First-principles data

m-HfO₂ (001) slab in vacuum (P21/c, 2 cation layers), 2 O replaced by 2 F apiece on each surface per 26 Å² cell; r²SCAN+rVV10 (remark: not checked against measurements); effective coordination number in cation layer 1 (counted from the surface, mean of both faces) 6.6
a free-standing (101) film of 5 cation layers cut from tetragonal (P42/nmc) Hf0.5Zr0.5O2, indexed on a 3.6 × 3.6 × 5.2 Å cell, Hf and Zr in alternate planes, with 2 × (O replaced by NH) on each face per 45 Å² cell; r²SCAN+rVV10 (remark: not checked against measurements; sensitive to the arrangement of H); effective coordination number in cation layer 1 (counted from the face with the higher vacuum level) 6.2; effective coordination number in cation layer 2 (counted from the face with the higher vacuum level) 7.0; effective coordination number in cation layer 3 (counted from the face with the higher vacuum level) 6.9; effective coordination number in cation layer 4 (counted from the face with the higher vacuum level) 7.0; effective coordination number in cation layer 5 (counted from the face with the higher vacuum level) 6.2